Computed values

AgCuSb2Se4 (space group P-1) by MPB, on r²SCAN with the gap of HSE06 → smallest centre-to-centre separation of a waveguide pair at λ = 1550 nm 869 nm
W7Se6S8 (space group P-62c) by MPB, on r²SCAN+rVV10 with the gap of HSE06 → smallest centre-to-centre separation of a waveguide pair at λ = 1550 nm 975 nm
BeB2C2 (space group Pmmn) by MPB, on r²SCAN with the gap of HSE06 → smallest centre-to-centre separation of a waveguide pair at λ = 1550 nm 1290 nm
CuSiP (space group R3m) by MPB, on r²SCAN with the gap of HSE06 → smallest centre-to-centre separation of a waveguide pair at λ = 1550 nm 1087 nm
BeMoN2 (space group P63mc) by MPB, on r²SCAN+rVV10 with the gap of HSE06 → smallest centre-to-centre separation of a waveguide pair at λ = 1550 nm 953 nm
Ga3WMo3Se11 (space group P321) by MPB, on r²SCAN+rVV10 with the gap of HSE06 → smallest centre-to-centre separation of a waveguide pair at λ = 1550 nm 1011 nm
AgZnSiTe3 (space group P21/c) by MPB, on r²SCAN with the gap of HSE06 → smallest centre-to-centre separation of a waveguide pair at λ = 1550 nm 1269 nm
MgCd2GeTe2Se2 (space group P3m1) by MPB, on r²SCAN+rVV10 with the gap of HSE06 → smallest centre-to-centre separation of a waveguide pair at λ = 1550 nm 1088 nm